Computed values

compound  symmetry  method  remark  mixing energy relative to Al<sub>5</sub>S<sub>6</sub> and Y<sub>5</sub>S<sub>6</sub> in the C2/m structure [meV per atom]
Y3Al2S6  C2/m  LAK  doubtful: it includes the strain energy of another functional's geometry  122.0